{"formula": "amorphous SiO2 with 4.1 OH per nm²", "case": "reaction O-H* + PCl3 → O-PCl2* + HCl, 1.45 nm² cell, gas at 10 Pa", "xc": "transition-state theory on r2SCAN+rVV10", "remark": "this method missed its lab check on sticking probabilities; one patch of a glass that a learned potential made; the slab has a lower form", "log10 of the site-normalized net reaction rate in s⁻¹ at 150 °C, with competing channels neglected": -9.9, "log10 of the site-normalized net reaction rate in s⁻¹ at 250 °C, with competing channels neglected": -8.0, "log10 of the site-normalized net reaction rate in s⁻¹ at 350 °C, with competing channels neglected": -6.6, "log10 of the site-normalized net reaction rate in s⁻¹ at 450 °C, with competing channels neglected": -5.6}